| formula | symmetry | case | functional | remark | result |
|---|---|---|---|---|---|
| HfO₂ in the tetragonal P42/nmc structure with Mg replacing 3.12% of the cations, charge-balanced by vacancies on 1.56% of the O sites | - | lattice-matched to the polar phase's (111) plane under -1% biaxial strain, own minimum-energy orientation, cation disorder from a single Hf₃₁MgO₆₃ SQS | HSE06 on r2SCAN+rVV10 geometries | not checked against measurements; the tetragonal cell is distorted, and is tetragonal only on average | calculated band gap (counting any defect levels) 6.04 eV |
| decomposition of adsorbed CH₃NH to adsorbed CH₃ and adsorbed NH on Si/Ti-terminated Ti₅Si₃(0001) | - | - | harmonic transition-state theory on rev-vdW-DF2 | this method missed its lab check on barriers; the program warned about an electronic state | log10(kf/s⁻¹) at 200 °C 5.2; log10(kf/s⁻¹) at 300 °C 6.7; log10(kf/s⁻¹) at 400 °C 7.7; log₁₀(k_−1/s⁻¹), reverse step, per site with θ = 1 for each reacting adsorbate, T = 300 °C -11.6 |
| hydroxylated (001) surface of anatase TiO₂ with 4.7 terminal OH groups per nm² | - | reacted SiMe2(NMe2)2 (turned into C6H19N2Si (with H from the slab, with no bond to the surface)), coverage = 0.78/nm2 | r2SCAN on r2SCAN+rVV10 geometries | the real surface's full reconstruction is left out; other products may be lower | adsorbate-induced vacuum level shift relative to the adsorbate-free surface -1.62 eV |
| bare a-InGaZnO₄ surface | - | surface Zn atom (bonded to 3 O, and to N of the adsorbate; 1.5 Å below the adsorbate-free surface's top heavy atom) beside intact adsorbed SiMe3(NMe2), coverage = 0.86/nm2 | PBEsol ΔSCF on r2SCAN+rVV10 geometries | its lab check passed, but had no case like this; one small patch, and a learned potential made the glass; its calibration, in a metal, may not carry over | Zn 2p3/2 BE (vs. E_vac of the adsorbate-free surface, one-point calibration to experiment) 1027.19 eV |
| substitutional Ge on the Mo site in freestanding 2H-MoSe₂ monolayer | - | - | HSE06 | the spin is unsure; such sites, shapes and spins missed their lab check | total magnetic moment (spin only) in charge state 0 2 μ_B |
| Nb₄N₃ | I4/mmm | Cuᵢ | RPBE on r2SCAN geometries | not checked against measurements | solution energy of Cu relative to bulk Cu 2.90 eV |
| (2×1)-reconstructed Si(100) surface with each dimer atom capped by a single Cl | - | etch step (*Si)2(*SiCl)SiCl + HCl(g) → (*Si)2SiCl2 + *SiHCl (HCl breaking the Si-Si dimer bond; biaxially strained by -2%), in-plane cell area of 1.14 nm² | rev-vdW-DF2//r2SCAN+rVV10 | r2SCAN+rVV10 missed its lab check on barriers | Ea (from the adsorbed state) 1.67 eV; ΔETS vs. isolated reactants 1.51 eV; reverse barrier 1.34 eV; overall Ea (max. rise from any state to a later state) 1.67 eV |
| monoclinic HfO₂ | - | nearest-neighbor Si_Hf–Sn_Hf pair, charge 0, atom: O with 1 Si at 1.67 Å, 1 Sn at 2.07 Å and 1 Hf at 2.11 Å, 1.7 Å from the defect | r2SCAN ΔSCF | such values missed their lab check | O 1s BE shift referenced to the same crystallographic site in the pristine host 1.23 eV; O 1s core-level shift with respect to the site-averaged pristine bulk value 0.99 eV; initial-state contribution to the O 1s core-level shift relative to the same site in the perfect crystal 0.85 eV; ΔEB(O 1s) due to final-state effects (vs. the same site in the pristine host) 0.38 eV |
| CHNH* → CH* + NH* on Ru(0001) | - | - | rev-vdW-DF2 | not checked against measurements | reaction energy at infinite separation of the adsorbed species -0.98 eV |
| cleavage of adsorbed CH₃C(CH₂)CH₃ into adsorbed CH₃C(CH₂)CH₂ and H on Al₃Ta(110) | - | - | non-spin-polarized r2SCAN+rVV10//rev-vdW-DF2 | the same calculation in rev-vdW-DF2 missed its lab check; these minima needn't be the lowest | Ea,fwd (from the adjacent pre-TS minimum) 0.981 eV; reverse activation barrier from the local minimum immediately after the transition state 1.269 eV |
| hydroxylated m-ZrO₂(-111) with 4.5 × 10¹⁴ bridging OH/cm² | - | reaction O-H* + Ru(tmm)(CO)3 → O-Ru(CO)3(tmm·H)* (Ru(tmm)(CO)3 = tricarbonyl(trimethylenemethane)ruthenium), 10 Pa gas pressure, 1.33 nm² cell | transition-state theory on HSE06-D3(BJ)//r2SCAN+rVV10 | r2SCAN+rVV10 missed its lab check on sticking probabilities; a lower path may exist; with estimated vibrations | Arrhenius activation energy referenced to the adsorbed state at 250 °C 1.03 eV; log10(k/s⁻¹) from the adsorbed state at 250 °C 3.2; log10 of the backward rate constant (s⁻¹) at 250 °C 5.2; log10 of the site-normalized forward reaction rate in s⁻¹ at 250 °C, treating the reaction as irreversible -2.6 |
| w-ZnO with 4.17% In and 2.08% compensating vacancies on the cation sublattice | - | unstressed, disorder represented by a single Zn₄₅In₂O₄₈ quasirandom cell | PBEsol | not checked against measurements; the gap is narrow, which makes responses unsure | longitudinal bulk acoustic wave velocity along the c axis, open circuit 5.80 km s⁻¹ |